{"formula": "SrMgC4", "sg": "C2/m, #12", "xc": "BEEF-vdW", "hole mass (harmonic mean over directions) [m_e]": 2.068}
{"formula": "TaCu2Al", "sg": "P4/mmm", "case": "(110) surface, 4.0 Å film", "xc": "GGA-PBEsol", "surface energy [J/m2]": 1.90}
{"formula": "Be6NiO8", "sg": "Fm-3m, #225", "xc": "GGA-PBEsol", "bulk modulus [GPa]": 219}
{"formula": "(11-20) NiAgCu5 surface", "sg": "R3m, #160", "case": "3.9-Å-thick slab", "xc": "r²SCAN", "net magnetic moment [μB/atom]": 0.10}
{"formula": "CrMnAl2", "sg": "P4mm", "case": "(110) surface, 4.1 Å film", "xc": "PBEsol+SOC", "remark": "doubtful: it includes the strain energy of another functional's geometry", "surface energy [J/m2]": 2.52}
{"formula": "(100) NiAgZn4 surface", "sg": "C2/m, #12", "case": "4.3-Å-thick slab", "xc": "GGA-PBEsol", "density of states within about 0.2 eV of the Fermi level [states/eV per atom]": 0.563}
{"formula": "(100) TaNi5 surface", "sg": "C2/m, #12", "case": "7.6-Å-thick slab", "xc": "optB88-vdW", "remark": "doubtful", "work function [eV]": 4.50}
{"formula": "ordered Hf0.5Ti0.5NbO4", "sg": "Pmm2, #25", "case": "v_{Nb}^{0} (site 2 of 2), simulation box of 24 atoms", "xc": "GGA-PBEsol", "density of states within about 0.4 eV of the Fermi level [states/eV per atom]": 0.487}
{"formula": "RuCo2CuAl4", "sg": "C2/m, #12", "case": "Ni_{Co}, on 1 of 8 sublattice sites", "xc": "r²SCAN", "density of states within about 0.4 eV of the Fermi level [states/eV per atom]": 0.364}
{"formula": "(010) BaZnIn surface", "sg": "C2/m, #12", "case": "7.5-Å-thick slab", "xc": "LDA", "work function [eV]": 2.45}
{"formula": "(11-20) hexagonal Gd2O3 surface", "sg": "P-3m1, #164", "case": "5.6-Å-thick slab", "xc": "EV93", "electron affinity [eV]": 1.58, "observed": "Gd2O3 (Ia-3): electron affinity = 2.5 eV"}
{"formula": "HfTi2GeO8", "sg": "Cm", "case": "Bi substituting for Ti (5-fold site), 1 in 6", "xc": "HSE", "substitution energy [eV]": 8.02}